Q: What does r2SCAN give for a vanadium-on-magnesium substitution in periclase (magnesium oxide) (in its lowest form at each charge) (remark: the supercell may bias an open shell's anisotropy; not checked against measurements)?
A: The lowest diagonal component of the elastic dipole tensor in its principal axes, for charge state +2 and a Fermi level at the valence band edge (positive if it swells the crystal) is 1.5 eV, the intermediate principal double-force moment of the defect (elastic dipole, positive = expansive), charge +2, Fermi level at the top of the valence band is 2.5 eV and the highest principal component of the elastic dipole tensor, P_max (charge state +2, Fermi level at the valence band maximum, positive for expansion of the host) is 2.5 eV.

Task: estimate the HSE06 result for H_i near the interface of In₀.₅Ga₀.₅As grown pseudomorphically on InP(001) (7.0 Å into the InP from interface 1, bonded to 1 P at charge +1, bonded to 1 In at charge -1, Fermi level at the VBM of In0.5Ga0.5As, against H2 molecules) (remark: one site in one model; not checked against measurements).
Answer: formation energy for a defect charge of 0 1.73 eV

Q: What does rev-vdW-DF2//r2SCAN+rVV10 give for the reaction N-Ta(NMe2)4* + N → N-Ta(NMe2)3(NMeCH2)* + NH (hydrogen abstraction by a radical; following N-H* + Ta(NMe2)5 → N-Ta(NMe2)4* + HNMe2; the grafted Ta is bonded to one N of the surface) on θ-TaN(0001) terminated by a full layer of NH at the sites of the next N layer (0.89 nm² cell) (remark: not checked against measurements; its electronic state is in doubt)?
A: The energy barrier measured from the adsorbed state is 0.62 eV, the ETS relative to separated reactants is 0.18 eV, the ΔE‡_rev (adsorbed products) is 1.25 eV and the ΔE‡_overall, largest rise from any state to a subsequent one, desorption step included is 1.01 eV.

Task: estimate the r2SCAN+rVV10 result for a bilayer of ZrSSe (S-Zr-Se from the bottom) on GaSe midway between AbbA BcA and AbbA CaB stacking (sites lettered from the bottom, anions in capitals, strained to a common lattice) (remark: not checked against measurements).
Answer: ΔE relative to the AbbA BcA configuration 19.25 meV per unit cell, distance from the top atomic plane of the lower layer to the bottom atomic plane of the upper layer 3.276 Å and electrostatic potential offset between vacuum plateaus (top minus bottom) -111.4 mV

Task: estimate the r2SCAN+rVV10 result for a gain peak (mostly the rock of CH3 bonded to N) in the infrared difference spectrum (after less before, reacting groups only, field normal to the surface, 20 cm-1 line width) of the step Zn-O-H* + Hf(NMe2)4 → Zn-O-Hf(NMe2)3* + HNMe2 (earlier: ZnMe2 binds at O-H and loses Me as CH4, then H2O replaces the grafted group's Me with OH, releasing CH4) on hydroxylated α-cristobalite SiO₂(101) (single silanols, 4.9 OH/nm²) (1.6 nm² cell) (remark: such values missed their lab check in r2SCAN+rVV10; the product may have lower forms).
Answer: harmonic vibrational wavenumber ν̃ 1280 1/cm

Task: estimate the ωB97X-D3(BJ) result for the transition state of the gas-phase silylation MoCp2Cl2 + SiH4 → Mo(SiH3)CpCl2 + CpH (triplet path).
Answer: net spin population on the first reactant fragment 1.96

Q: What does r2SCAN+rVV10 on rev-vdW-DF2 geometries give for an ordered monolayer of the amine C18H39N (R-NH2 → RNH2*, R = octadecyl) on uncoated rutile-phase GeO₂(110) (2.8 molecules per nm², 1 per cell) (remark: this kind of calculation missed its lab check; sensitive to the slab's thickness; such changes were mostly too negative)?
A: The Φ_coated − Φ_uncoated (step in E_vac at zero band bending) is -2.82 eV.

Task: estimate the HSE06 on r2SCAN geometries result for Mg_Zn substitutional defect at a 30° Shockley partial with S core in zinc sulfide in F-43m (Burgers vector 1/6⟨112⟩, line along ⟨110⟩, glide plane (111), core structure: glide set, unreconstructed, one defect per 15.2 Å of line) (remark: the same calculation in r2SCAN missed its lab check in Si).
Answer: defect–dislocation interaction energy at defect charge q = 0, with attraction counted as positive 0.22 eV

Q: What does r2SCAN give for an In atom (with a share of the trapped electrons; neighbours O at 2.14, 2.17 and 2.18 Å; H at 2.08 Å; nearest metal In at 2.85 Å; 1.69 Å from the defect) at an O vacancy holding one H (charge -1; as H on metal; the missing O was bonded to 3 In; nearest metals In at 1.7 Å, In at 1.9 Å, In at 2.2 Å, In at 3.3 Å and In at 3.7 Å) in amorphous In₂O₃ (remark: not checked against measurements; a learned potential made the glass; the structure isn't a minimum in HSE06; it may ionize in a larger cell; metals trap two of the electrons, and in HSE06 such forms are almost never as stable as charge +1; without the cell's charged background, about 0.2 eV higher per unit of positive charge; with the core hole its sign may differ)?
A: The initial-state In 1s binding energy relative to the average for indium in the defect-free film is 0.39 eV and the ΔEB(In 1s, initial state) with respect to the same site in the defect-free cell is 0.54 eV.

Q: What does BEEF-vdW on rev-vdW-DF2 geometries give for an ordered monolayer of the sulfonic acid C8H18O3S (R-SO3H → RSO3* + ½ H2, R = octyl) on Ir(111) (clean surface) (5.24 molecules per nm², 1 per cell) (remark: not checked against measurements)?
A: The substrate work function before coating is 5.72 eV.

Q: What does HSE06 give for Ca on Al's site in MgAl2O4 spinel in Fd-3m (remark: a lower state may be missing; a further charge may be stable; not checked against measurements)?
A: The most positive stable charge state is 1 e and the lower limit of the stable charge states is -1 e.

Q: What does r2SCAN give for an O atom (bonded to 1 In, 1 Ga and 1 Zn; 2.92 Å from the defect) at an O vacancy holding one H (charge -1; as H on metal; the missing O was bonded to 1 In, 1 Ga and 2 Zn; nearest metals Zn at 1.8 Å, Zn at 1.9 Å, Ga at 2.1 Å, In at 2.4 Å and In at 3.4 Å) in a-InGaZnO (In:Ga:Zn = 2:3:1) (remark: not checked against measurements; a learned potential made the glass; metals trap two of the electrons, and in HSE06 such forms are almost never as stable as charge +1; without the cell's charged background, about 0.2 eV higher per unit of positive charge; with the core hole its sign may differ)?
A: The initial-state O 1s binding energy relative to the average for oxygen in the defect-free film is -0.07 eV and the ΔEB(O 1s, initial state) with respect to the same site in the defect-free cell is -0.03 eV.

Q: What does HSE06 give for a silicon-on-boron substitution adjacent to an oxygen-on-nitrogen substitution (Si_B–O_N) in hexagonal boron nitride (at the measured lattice, charge -1, spin 1/2, about C1 symmetry, nucleus: B with 3 N at 1.43 to 1.46 Å, 2.98 Å from the atom with the most spin) (remark: this charge is never the stable one; in a test radical the isotropic part was over 25% off the all-electron value)?
A: The smallest-magnitude ¹¹B A-tensor principal component is -1.04 MHz, the intermediate-magnitude principal value of the ¹¹B hyperfine tensor is -1.31 MHz, the ¹¹B principal hyperfine component Azz (largest in magnitude) is 5.08 MHz and the core polarisation term of the ¹¹B isotropic HFCC is -1.65 MHz.

Q: What does HSE06 give for a platinum-on-silicon substitution (Pt_Si) in 4H-silicon carbide in P6₃mc (4H polytype, charge 0, spin 1, on the hexagonal site of Si, about Cs symmetry, nucleus: C with 3 Si at 1.85 to 1.86 Å and 1 Pt at 2.09 Å, 2.09 Å from the atom with the most spin) (remark: the ground state is unsure)?
A: The smallest-magnitude principal value of the ¹³C hyperfine tensor is 11.8 MHz, the middle principal component of the carbon-13 HFC tensor (ordered by magnitude) is 14.8 MHz, the largest-magnitude principal component of the carbon-13 HFC tensor is 45.0 MHz and the core spin-polarisation contribution to the ¹³C Fermi contact term is -13.1 MHz.

Q: What does r2SCAN give for a pair of O atoms occupying interstitial sites in tungsten in Im-3m (108-site supercell, 2.26 Å apart, sharing 1 host neighbour, each O beside 4 W)?
A: The change in relaxation volume upon pair formation is -0.6 Å³, the maximum host-atom displacement is 0.30 Å, the net Bader charge of oxygen, the lower of its 2 different values is -1.26 e, the net Bader charge of oxygen, the higher of its 2 different values is -1.25 e, the nearest-neighbor O–W distance (smaller of 2 distinct values) is 1.96 Å and the nearest-neighbor O–W distance (larger of 2 distinct values) is 1.97 Å.

Task: estimate the r2SCAN+rVV10 on r2SCAN geometries result for one impact of a neutral 25 eV Kr atom on bare Mo(110) (incident along the normal, on a line that passes 0.87 Å from Mo at the top and 0.84 Å from Mo 2.1 Å below the top, slab at 0 K, at the moment of the greatest force on the projectile) (remark: not checked against measurements; one trajectory, not a mean).
Answer: potential energy with respect to the substrate at rest and the projectile at infinite separation 12.10 eV

Task: estimate the r2SCAN+rVV10//rev-vdW-DF2 result for TaF₅* dissociation into TaF₄* and F* on Al-terminated Al₃Ta(110) with 2.9 preadsorbed I atoms per nm² (1.4 nm² cell) (remark: this method puts whole depositions too far uphill; an adsorbed state may be short-lived).
Answer: ΔrE for separately adsorbed species -0.04 eV

Task: estimate the HSE06 result for Si in place of Zr in the a-ZrO₂ stack between TiN(001) electrodes, with an added 5.2 O/nm² (2.5 Å from the electrode's outer plane at interface 1, at a site bonded to 1 N + 6 O, 8.6×10¹³ per cm²) (remark: one site in one model; includes a wider rearrangement of the stack; a hybrid's energy for a metal is a doubtful reference; not checked against measurements).
Answer: formation energy at the electrode Fermi level, referenced to Si and hcp Zr 2.87 eV

Task: estimate the HISS result for hydrogen in an interstitial position adjacent to a titanium-on-silicon substitution (Hᵢ–Ti_Si) in beta-silicon nitride (net spin 0 μB at charge -1 and 1 μB at charge -2) (remark: such values missed their lab check).
Answer: luminescence band width at 0 K for capture of an electron by the defect with charge -1 0.62 eV and PL FWHM (0 K, hole capture, initial charge -2) 0.61 eV

Task: estimate the r2SCAN ΔSCF result for a W atom (bonded to 1 O at 2.05 Å and 10 W at 2.70 to 3.21 Å; bonded to the added O; 4.4 Å into the electrode from the electrode's other outer plane) at interstitial O (3.6 Å into the electrode from the electrode's outer plane) in a stack of amorphous SiO₂ capacitor with W(110) electrodes and 1.8 excess O atoms per nm² (remark: atoms' shifts narrowly missed their lab check; one small model of the interface; the stack has a lower, rebuilt form).
Answer: W 4f7/2 core-electron binding energy (CEBE) from the Fermi level, with one-line calibration to experiment 31.34 eV and W 4f core-level shift (CLS) referenced to the mean binding energy within the electrode in the absence of the defect 0.23 eV

Task: estimate the TASK on r2SCAN geometries result for O-site-doped InGaZnO₄ (R3m, H/(H + O) = 1 at.%, N_H = 4.9×10²⁰ cm⁻³) (crystal with Ga and Zn in separate layers, periodic array of neutral dopants, site beside 1 Ga and 3 Zn, at the undoped r2SCAN lattice, no spin-orbit coupling) (remark: not checked against measurements).
Answer: impurity potential seen by electrons 0.80 eV from EC at a crystal momentum transfer of 0.50 Å⁻¹ (rms matrix element × V_cell) 110 eV Å³

Q: What does r2SCAN+rVV10 give for an MFM capacitor at V = 0 (film: Pca21 Hf₀.₅Zr₀.₅O₂ (001), both electrodes: W (110)) (8 cation planes thick, ordered alloy, bcc W strained to fit the film, abrupt single-domain model, polarization counted from cubic fluorite, with Ta in place of the metal of the electrode's first plane at its top interface, polarized toward the top interface, at the interface that the polarization points toward) (remark: not checked against measurements)?
A: The density of atomic contacts across the interface between film-side Zr and electrode-side Ta is 16.4 per nm², the smallest interatomic separation between film-side Zr and electrode-side Ta is 2.92 Å and the mean separation of film Zr and electrode Ta atoms in contact across the interface is 3.38 Å.

Task: estimate the r2SCAN ΔSCF on HSE06 geometries result for a Ge atom (bonded to 4 Ge at 2.45 to 2.78 Å; 4.4 Å from the defect's centre; 5.2 Å into the Ge from the interface) at interstitial H (charge -1; 7.8 Å into the Ge from the interface) in a stack of GeO2 on Ge(001) (remark: atoms' shifts narrowly missed their lab check; one small model of the interface).
Answer: Ge 2p BE shift vs. the same atom without the defect -0.77 eV

Task: estimate the rev-vdW-DF2 result for C₂H₂* dissociation to 2 CH* on Rh(100) (remark: not checked against measurements).
Answer: ΔrE for separately adsorbed species -0.55 eV

Task: estimate the PBEsol ΔSCF on HSE06 geometries result for an O atom (bonded to 1 B at 1.36 Å and 1 Si at 1.63 Å with an angle of 141°; bonded to the added B; 1.7 Å into the amorphous SiO2 from the interface) at a Si dangling bond (backed by two O and one Si) with B in place of the Si (charge 0; 1.0 Å into the amorphous SiO2 from the interface) in a stack of SiO₂ layer on the (110) surface of silicon (remark: atoms' shifts narrowly missed their lab check; one small model of the interface).
Answer: O 1s core-level shift with respect to the mean binding energy in the interior of a-SiO₂ without the defect -0.35 eV, initial-state part of ΔEB(O 1s) w.r.t. the mean EB of interior sites in amorphous SiO₂ with the defect absent 0.33 eV and final-state relaxation component of the oxygen 1s photoemission shift from the average line inside the amorphous SiO₂ before the defect is introduced -0.68 eV

Task: estimate the LAK with a full core hole on r2SCAN geometries result for an O atom (neighbours Zn at 1.99 Å (which has 4 O), In at 2.11 Å (6 O), In at 2.12 Å (5 O); 3.23 Å from the defect) at an O vacancy (charge 0; the missing O was bonded to 3 In and 1 Zn; nearest metals In at 2.0 Å, In at 2.2 Å, In at 2.5 Å, Zn at 3.3 Å and In at 3.5 Å) in amorphous In-Zn oxide (In:Zn = 5:1) (remark: such values missed their lab check; a learned potential made the glass; it may ionize in a larger cell).
Answer: O K-edge XAS onset shift vs. the same atom in the defect-free structure -0.33 eV and ΔE_centroid (O K-edge XAS, relative to the same atom without the defect) 0.30 eV

Task: estimate the ωB97M-V//r2SCAN+rVV10 result for the reaction SiH2Cl2(g) + NH2* → NH(SiH2Cl)* + HCl(g) (exchange with a surface group; the molecule's Si atom gives one of its own H atoms to the leaving group, and takes the surface's) at a surface Ga atom on H-precovered GaN(0001), reaction site excepted (H on three top atoms in four, a neighbouring Ga bears H, 1.05 nm² cell) (remark: not checked against measurements; the surface rearranged as it relaxed).
Answer: ΔE_ads before reaction (negative if bound) -0.62 eV

Task: estimate the binary-encounter-Bethe (BEB) theory on Hartree-Fock orbitals with an ωB97M-V threshold result for gaseous SnMe2 (name: dimethyltin) (remark: this method missed its lab check).
Answer: peak value of the total electron ionisation cross-section Q_ion 10.8 Å²

Task: estimate the r2SCAN result for a nickel-on-niobium substitution (Ni_Nb) in B-niobium pentoxide in C2/c (remark: this charge state isn't settled).
Answer: Bader charge of the Ni atom in charge state +5 1.60 e, Bader charge of the Ni atom in charge state +4 1.57 e, Bader charge of the Ni atom in charge state +3 1.59 e, Bader charge of the Ni atom in charge state +2 1.58 e, Bader charge of the Ni atom in charge state +1 1.57 e and Bader charge of the Ni atom in charge state 0 1.65 e

Task: estimate the r2SCAN+rVV10 result for tetragonal ZrO₂ in P42/nmc with La at 6.25% of the cation sites, compensating O vacancies at 1.56% and non-compensating O vacancies at 3.12% of the O sites (stress-free, one quasi-random Zr30La2O61 cell).
Answer: average QTAIM atomic charge of O -1.35 e

Task: estimate the DD-PBE0 on HSE06 geometries result for an iron-on-gallium substitution adjacent to a carbon-on-oxygen substitution (Fe_Ga–C_O) in monoclinic gallium oxide (charge +1, spin 2, on the Ga site with 6 O at a mean 2.00 Å and the O site with 3 Ga at a mean 1.87 Å, about Cs symmetry, nucleus: Ga with 3 O at 1.83 to 1.90 Å and 1 C at 1.99 Å, 3.32 Å from the atom with the most spin, mean of 2 alike) (remark: may be spin-contaminated; the isotropic part lacks core polarization).
Answer: isotropic hyperfine parameter a(⁶⁹Ga) 11.0 MHz and ⁶⁹Ga anisotropic hyperfine parameter b (A∥ = a + 2b) -1.88 MHz

Task: estimate the r2SCAN result for Mg on Ga's site next to interstitial H in zinc-blende GaAs in F-43m (charge 0, Cs symmetry, local vibrational mode: the highest of 5, mainly a stretch of As-H) (remark: the cell may be too small; rough, as the stretch pulls hard on its neighbours).
Answer: ω_harm 2259 1/cm, harmonic vibrational frequency (64-site supercell, single k-point) 2165 1/cm and harmonic LVM frequency ω after D-for-H substitution at the defect 1606 1/cm